DFT results

## La2Si2O7 glass, one N2 molecule
rev-vdW-DF2 on r2SCAN+rVV10 geometries results
remark: not checked against measurements; a learned potential made the glass; in some cells a lower path may be missing, or what the saddle joins is unconfirmed, or the top is approximate, as no saddle converged, or a lower site may be missing, or the barrier is only a lower bound for its path, or one of the path's saddles is unconfirmed, so the barrier may be too low
median diffusion activation energy ED (5 cells, maximum along the most favourable pathway through the glass, measured from the most stable site): 1.90 eV